Simulation summary

Eu3WO6(BO3) (space group P63, #173) by r2SCAN meta-GGA -> elastic tensor component C11 197 GPa, elastic tensor component C12 76.7 GPa, elastic tensor component C13 31.0 GPa, elastic tensor component C33 150 GPa, elastic tensor component C44 40.9 GPa
ZrAu6In (space group Pmm2) by r2SCAN meta-GGA -> ρλ product along the least favorable axis 20.9 ×10⁻¹⁶ Ω m²